With r2SCAN, we obtain for LaY2BiTa2O12 (P2/c) a density of 7.57 g cm⁻³, an E_hull (compound itself excluded from the hull) of 19 meV atom⁻¹ and a cohesive energy E_c of 6.66 eV/atom.

Calculations on cubic TaN(100) on top of rhombohedral RbDyS2(10-14) with r2SCAN+rVV10 with HSE06 band edges (remark: this method failed a lab check: a barrier's change between two metals on one substrate; 4f levels left out) yield a Schottky barrier to the conduction band of 0.645 eV and a Schottky barrier to the valence band of 2.50 eV.

Calculations on V5AlC2 (Immm) with r2SCAN yield a B_0 of 224 GPa.

With r2SCAN+rVV10 with HSE06 band edges, we obtain for Fm-3m PbSe(100) on Cmcm InI(010) a valence band lineup (PbSe measured from InI) of 0.113 eV and a conduction band lineup (PbSe measured from InI) of -0.992 eV.